The 193Ir Mössbauer spectrum of SrIrPtGe2 (space group P4/nmm) was studied in r2SCAN, where its quadrupole splitting (QS) at the Ir site equals 1.26 mm/s, its Ir-site Vzz equals 8.17 ×10²¹ V/m² and its quadrupole asymmetry parameter for iridium equals 0.00.